1. ordered Sn$_{0.5}$Si$_{0.5}$O$_{2}$(100) surface (C2), 9.9 Å film: DFT (PBE) surface energy per unit area 1.3 J/m2
2. body-centered tetragonal indium metal(101) surface, 16.2 Å film: DFT (PBEsol) surface energy per unit area 0.4 J/m2 [measured: In (I4/mmm): mean surface energy = 0.6 J/m²]
3. gold(100) surface (I4/mmm), 8.5 Å film: DFT (PBE) (remark: doubtful: it includes the strain energy of another functional's geometry) surface energy per unit area 0.9 J/m2 [measured: Au (fcc, Fm-3m): mean surface energy = 1.4 J/m²]
4. Al$_{3}$CuPtTi(010) surface (Amm2), 3.7 Å film: DFT (r2SCAN) (remark: doubtful: it includes the strain energy of another functional's geometry) surface energy per unit area 1.8 J/m2
5. cubic aluminium arsenide(110) surface, 6.1 Å film: PW91 surface energy per unit area 0.8 J/m2
6. ZrNbC2 (R-3m), (11-20) surface, 9.6 Å film: DFT (PBEsol) surface energy per unit area 3.4 J/m2
7. gamma-caesium lead triiodide(010) surface (Pnma), 9.8 Å film: WC (remark: doubtful: it includes the strain energy of another functional's geometry) surface energy per unit area 0.2 J/m2
8. ordered Ga$_{0.5}$In$_{0.5}$As$_{0.5}$Sb$_{0.5}$(11-20) surface (R3m), 8.6 Å film: PET-MAD-S 1.6+D3(BJ) (machine-learned potential) surface energy per unit area 0.7 J/m2
9. ordered Zr$_{0.5}$Ti$_{0.5}$O$_{2}$(010) surface (P2$_{1}$2$_{1}$2), 7.7 Å film: rigid-ion Morse (force field) surface energy per unit area 1.9 J/m2
10. O3-TiNaO$_{2}$(11-20) surface (R-3m), 9.0 Å film: DFT (PBE) surface energy per unit area 1.0 J/m2
11. monoclinic Nb$_{6}$C$_{5}$(110) surface, 9.0 Å film: MACE-MPA-0 (machine-learned potential) surface energy per unit area 2.3 J/m2
12. rutile tin(IV) oxide(001) surface, 4.8 Å film: revPBE (remark: doubtful: it includes the strain energy of another functional's geometry) surface energy per unit area 1.7 J/m2
13. alpha-cristobalite-like carbon dioxide(100) surface (P4$_{1}$2$_{1}$2), 4.0 Å film: DFT-LDA (remark: doubtful: it includes the strain energy of another functional's geometry) surface energy per unit area -0.1 J/m2
14. W$_{2}$NbSi$_{6}$(001) surface (Fmmm), 13.7 Å film: DFT (PBEsol) surface energy per unit area 2.5 J/m2
15. ZrGeO4 (I41/a), (001) surface, 5.3 Å film: PET-OMAD-S (machine-learned potential) surface energy per unit area 1.0 J/m2
16. Zr$_{4}$CN$_{3}$(010) surface (C2/m), 8.0 Å film: DFT (r2SCAN) (remark: doubtful: it includes the strain energy of another functional's geometry) surface energy per unit area 2.8 J/m2